ordered SnHf₀.₅Zr₀.₅O₃ [Fm3̄m, #225] was studied in PBEsol, where its atomic volume equals 13.9 Å³ per atom. ordered Ge₁.₅Si₁.₅N₄ [R3̄m, #166] was studied in PET-OMat-S+D3(BJ) (machine-learned potential), where its atomic volume equals 9.1 Å³ per atom. Al₂ScIn₃N₆ [C2, #5] was studied in r2SCAN, where its electron effective mass equals 0.21 m_e. Within revTPSS, LaScB₂S₆ [R3̄, #148] is found to have a ΔHf of -1.17 eV/atom.